Calculated properties

RaGa2H6 in R3m, rhombohedral by PET-MAD-S 1.6+D3(BJ) (machine-learned potential) => ΔE_f -0.12 eV/atom